Calculated properties

| compound | symmetry | system | functional | remark | result |
|---|---|---|---|---|---|
| gaseous SeMe(NEt2)⁻ | - | doublet, in loosely held pieces, anion of: (diethylamido)(methyl)selenium | ωB97X-D3(BJ) | - | Hirshfeld partial charge on selenium -0.62 e; Hirshfeld spin density on Se 0.03 |
| Al3Sc | Pm-3m | AuCu₃-type structure, shear strain on (111) in [-1-12], with all other stresses allowed to relax | r²SCAN | this method missed its lab check; in r2SCAN an instability sets in before the peak | ideal shear strength (first maximum of the true stress) 12.8 GPa; ratio of ideal shear strength to shear modulus 0.152 |
| NaCl-type Zn0.67Mg0.33O with Ga on 8.33% of cation sites, compensated by 4.17% cation-site vacancies | - | fully relaxed Zn26Mg16Ga4O48 supercell, one special quasi-random structure | r2SCAN+rVV10 | - | average effective coordination number of O 5.6; average bond length of O 2.098 Å |
| amorphous Ga2O3 | - | Ga atom (bonded to 4 O; 2.85 Å from the defect) at interstitial H (charge -1; as H on metal; nearest metals Ga at 1.5 Å, Ga at 2.5 Å, Ga at 2.8 Å, Ga at 3.2 Å and Ga at 3.4 Å) | r²SCAN | not checked against measurements; a learned potential made the glass; usually not the lowest form at this charge; without the cell's charged background, about 0.2 eV higher per unit of positive charge; with the core hole its sign may differ | initial-state gallium 1s core-electron binding energy minus its mean value in the film without defects -0.17 eV; Ga 1s binding energy shift in the initial-state approximation, relative to the same atom without the defect 0.02 eV |
| rutile GeO2 | - | As–As complex (As_Ge–As_Ge), most favourable atomic arrangement for each defect charge | HSE06 | not checked against measurements | relaxation volume in charge state 0 9.0 Å3; biaxial strain coefficient of the formation energy, (001) plane, tensile strain positive, charge state q = 0 -121 meV/%; ∂E_form/∂ε for [100] uniaxial loading with free lateral relaxation, tensile strain positive, charge 0 -33 meV/% |
| interstitially incorporated Co in amorphous Ta3N5 | - | charge state q = +1, lowest-energy site per supercell, averaged over supercells | r²SCAN | a learned potential made the glass | electrons lost by Co according to Bader charge analysis 0.88 e; net magnetic moment (spin) 2 Bohr magnetons |
| a-HfO2/1L-WSe2 heterostructure | - | O atom (bonded to 3 Hf at 1.98 to 2.18 Å; 5.1 Å from the defect's centre; 3.3 Å into the amorphous HfO2 from the interface) at a Se vacancy with added 2 F (charge -1; spin moment 1 μB; 1.3 Å into the monolayer WSe2 from the interface) in a stack | PBEsol ΔSCF on HSE06+D3(BJ) geometries | atoms' shifts narrowly missed their lab check; one small model of the interface | initial-state component of the O 1s binding-energy shift, referenced to the average peak position inside the pristine a-HfO2 -0.21 eV; final-state relaxation component of the oxygen 1s photoemission shift from the average line inside the amorphous HfO2 before the defect is introduced 0.08 eV |
| wurtzite GaN with Zn on 8.33% of the cation sites and Zr on 8.33% of the cation sites | - | (0001) film at -2% biaxial strain, one quasi-random Ga40Zn4Zr4N48 cell, uniform polarization reversal through the layered hexagonal structure | r²SCAN | not checked against measurements | ferroelectric switching barrier 536.5 meV per formula unit; relative energy of the reversed state (initial state = 0, dopants not redistributed) 2.4 meV per formula unit; switched charge density along c divided by two (Ps) 135.4 μC/cm2 |
| InGaZnO4 | P2/m | Os substitutional on Ga (Os_Ga), Ga and Zn ordered in rows, charge 0, spin 3/2, about Cs symmetry, nucleus: O with 1 Ga at 1.84 Å, 1 Os at 1.96 Å and 1 Zn at 2.03 Å, 1.96 Å from the atom with the most spin, mean of 2 alike | HSE06 | - | Np↑ − Np↓ in the atom's PAW sphere 0.099 electrons |
| In-Zn-O in the amorphous phase (In:Zn at. ratio 5:1) | - | O atom (bonded to 3 In and 1 Zn at 2.02 to 2.29 Å), quenched sample no. 4, free of defects | HSE06 on r2SCAN geometries | such values missed their lab check; a learned potential made the glass | nuclear quadrupole coupling constant C_Q of ¹⁷O 0.92 MHz |
| MoN(0001)/w-Al0.86Sc0.14N(0001)/MoN(0001) junction in short circuit with Mo termination of both electrodes | - | 8 cation monolayers, alloy ordered with zigzag chains of the minor cation, misfit taken up by straining the NiAs-type MoN, atomically abrupt interfaces, no domain walls | HSE06 band edges on the r2SCAN+rVV10 line-up | this method missed its lab check | electron SBH at the interface on the tail side of the polarization vector 1.82 eV; Schottky barrier for electrons ΦBn (P toward the contact) 2.41 eV; p-type SBH (polarization away from the interface) 3.03 eV; p-type SBH (polarization into the interface) 2.44 eV |
| diffusion of F toward the bulk at the Si/Ti-terminated TiSi(210) surface | - | axes b < c < a, the most weakly bound atom of an adsorbed layer of 5.1 F atoms/nm² (5 per cell), with the others left on the surface, from its most stable site up to 2.15 Å deep to that 2.15 to 4.3 Å deep | BEEF-vdW + harmonic transition-state theory on rescaled rev-vdW-DF2 geometries and vibrations | not checked against measurements | log₁₀(k/s⁻¹) at 200 °C -3.2; log₁₀(k/s⁻¹) at 300 °C -0.4; log₁₀(k/s⁻¹) at 400 °C 1.6 |
| 2H-phase MoS2 (P63/mmc) with 2.08% Cl-for-S substitution (dopant concentration 7.7×10²⁰ cm⁻³) | - | bulk layered material, dopants in the neutral charge state, periodically repeated, pristine-host r2SCAN+rVV10 cell, Cs (m) point symmetry at the dopant site, without SOC | TASK on r2SCAN+rVV10 geometries | not checked against measurements; another form is close in energy, and other methods may prefer it | M_tot per dopant 1 Bohr magnetons; spin magnetic moment at the Cl site 0.07 Bohr magnetons; magnetic moment on the neighbours of Cl 0.95 Bohr magnetons |
| insertion Pt(CH3)2(CO)2(g) + SiF2(g) → Pt(SiF2CH3)(CH3)(CO)2(g) | - | - | CCSD(T)//ωB97X-D3(BJ) | the same calculation in ωB97M-V missed its lab check on activation energies; its basis overbinds saddles with such heavy atoms, so the barrier is probably too low | enthalpy of activation at 298 K (singlet pathway, from separated reactants) 3.8 kJ mol⁻¹ |
| gaseous V(NtBu)Cl3⁻ | - | doublet, anion of: (tert-butylimido)trichlorovanadium | ωB97X-D3(BJ) | - | Hirshfeld partial charge on vanadium 0.28 e; Hirshfeld charge q(NtBu) -0.28 e; per-atom Cl Hirshfeld charge -0.33 e; Hirshfeld spin density on V 1.05; tert-butylimido Hirshfeld spin population -0.16; Hirshfeld spin on each Cl 0.05 |
| bixbyite (Ia-3) In2O3 with a hydroxylated (111) face carrying bridging OH at an areal density of 3.4 nm⁻² | - | W atom (in F5W; bonded to 5 F, and to O of the surface) of the adsorbed product of the step O-H* + WF6 → O-WF5* + HF, adsorption density 0.56 nm⁻² | r2SCAN ΔSCF on r2SCAN+rVV10 geometries | its lab check passed, but had no case like this; its calibration, in a metal, may not carry over; the product may have lower forms; less sure, as electrons probably drifted into a level that the hole pulls down; functionals disagree widely; less sure for a transition metal in a compound | EB(W 4f7/2) (adsorbate-free surface E_vac = 0, calibrated to one experimental line) 41.17 eV |
| Ru | P63/mmc | cleavage through a sheet of Pd on Ru sites in the (0001) plane, Γ_Pd = 3.95 nm⁻² (1 per 4 primitive 2D cells), cell charge q = 0, cleaved between atomic planes spaced by 2.13 Å | r²SCAN | - | energy per unit area to pull the two half-crystals rigidly apart by 0.25 Å 0.441 J/m^2; energy per unit area to pull the two half-crystals rigidly apart by 0.45 Å 1.111 J/m^2; energy per unit area to pull the two half-crystals rigidly apart by 0.53 Å 1.398 J/m^2; energy per unit area to pull the two half-crystals rigidly apart by 0.65 Å 1.827 J/m^2; energy per unit area to pull the two half-crystals rigidly apart by 0.9 Å 2.662 J/m^2; energy per unit area to pull the two half-crystals rigidly apart by 1.4 Å 3.912 J/m^2 |
| Ga-Zn-O in the amorphous phase (Ga:Zn at. ratio 1:1) | - | O atom (of a hydroxyl; neighbours Ga at 1.86 Å (which has 4 O), Zn at 1.95 Å (4 O); H at 0.973 Å; 0.97 Å from the defect) at interstitial H (charge +1; as a hydroxyl; nearest metals Ga at 2.4 Å, Zn at 2.6 Å, Zn at 2.9 Å, Ga at 3.2 Å and Zn at 3.2 Å), convolved with a 1 eV broadening function, energies calibrated on the observed peak of ZnO | r2SCAN with a full core hole | such values missed their lab check; a learned potential made the glass; includes a lasting rearrangement of the glass | O K-edge XANES onset energy at σ = 0.25 Mb 534.40 eV; center of gravity of the O K-edge absorption from 528 to 548 eV 539.54 eV; O K-edge NEXAFS peak position (1st of 2) 537.6 eV; O K-edge absorption peak energy (2nd of 2 peaks) 546.0 eV |
| aqueous-phase Si–H scission by HF2⁻ in the Si(SiH3)3-H cluster model of Si | - | 6 extra explicit H2O, [etchant] = 1 M, direct, adduct-free alternative to the lowest pathway found | r2SCAN-D4/SMD//B3LYP-D4 | this method missed its lab check | free energy of activation ΔG_act (25 °C, max. rise from reactants or any prior minimum) 96.6 kJ mol⁻¹ |
| β-Si3N4(0001) with 6.0 NH2 and 6.0 NH per nm² | - | etch step (*N)2(*NH)Si(CH3) + HF(g) + H2O(g) → (*N)2(*NH)SiF + CH4(g) + H2O(g) (HF replacing CH3, with H2O as the proton's relay), 1.50 nm² cell | r2SCAN+rVV10 | this method missed its lab check on barriers; a proton is already shared or passed in the adsorbed state | activation barrier relative to the adsorbed reactants 2.06 eV |
| reaction Co(Me-amd)2* → Co(Me-amd)* + Me-amd* on Co/Si-terminated CoSi(100) precovered with 2.6 N(CH3)2 per nm² | - | 1.56 nm² cell, Me-amd: N,N'-dimethylacetamidinate | harmonic transition-state theory on r2SCAN+rVV10//rev-vdW-DF2 | the same calculation in rev-vdW-DF2 missed its lab check on clean surfaces' barriers; a lower path may have been missed; DFT didn't follow the whole path; the slab's lower magnetic state isn't used; may be too fast, as any rise to the separated fragments isn't counted; may be bound too weakly, as this method favours another spin | log10 of the reactive sticking coefficient at 300 °C, neglecting site blocking by the layer 0.0 |
| antipolar orthorhombic (Pbca) Hf0.5Zr0.5O2 with Ca on 3.12% of the cation sites and Ta on 6.25% of the cation sites | - | stress-free, one quasi-random Zr15Hf14Ta2CaO64 cell | LDA | not checked against measurements | energy referenced to the polar Pca21 structure -16.6 meV per formula unit |
| amorphous SiO2 with 4.1 OH per nm² | - | surface O atom (bonded to Si, and to Ge of the adsorbate; 0.7 Å below the adsorbate-free surface's top heavy atom; one of 2 alike) beside the adsorbed product of the step O-H* + O-GeF3* → (O)2GeF2* + HF (earlier: GeF4 binds at O-H and loses F as HF), coverage 0.69 per nm² | r2SCAN+rVV10 | one small patch, and a learned potential made the glass; the surface is metastable, as it has a lower form; the product may have lower forms | interatomic distance between bonded O and Si atoms 1.62 Å; surface–adsorbate O–Ge bond length 1.70 Å |
| amorphous In-Ga-Zn oxide (In:Ga:Zn = 1:3:6) | - | O atom (bonded to 1 Ga and 3 Zn; 3.66 Å from the defect) at an O vacancy (charge 0; the missing O was bonded to 1 In, 1 Ga and 2 Zn; nearest metals In at 1.6 Å, Ga at 1.9 Å, Zn at 2.1 Å, Zn at 2.1 Å and Zn at 3.5 Å) | r²SCAN | not checked against measurements; a learned potential made the glass; with the core hole its sign may differ | initial-state oxygen 1s core-electron binding energy minus its mean value in the film without defects -0.45 eV; O 1s binding energy shift in the initial-state approximation, relative to the same atom without the defect 0.06 eV |